Calculated properties

PBEsol predicts that tetragonal Mn₃AgN in P4̄m2, #115 (-2% (001) biaxial strain) has a net spin moment of 0.0 Bohr magnetons per atom.
LDA+SOC gives a sheet of As2Te3 (+1.6% biaxial strain in its plane) an ionization potential of 5.1 eV.